Calculated properties

| Formula | System | Functional | Maximum retarding force on the recoiling SiH fragment [eV/Å] | Outward normal displacement Δz of SiH at the force maximum [Å] | Polar angle of the SiH flight direction upon escape from the surface [°] | Lateral center-of-mass kinetic energy of SiH upon detachment from the surface [eV] | Rovibrational kinetic energy of SiH as it clears the surface [eV] | Slab kinetic energy at the moment of SiH escape [eV] |
|---|---|---|---|---|---|---|---|---|
| dimerized Si(100) (2×1) with a single H chemisorbed on every dimer atom | recoil ejection of SiH from the surface, kick 25° from the outward normal at a random open azimuth to the group SiH as a whole, which has 3 Si-Si bonds to the surface and whose Si lies 1.39 Å below the highest atom, 1.18 nm² cell at 0 K, one trajectory after a recoil of 9.44 eV | r²SCAN molecular dynamics | 4.52 | 1.10 | 59 | 0.52 | 0.05 | 0.82 |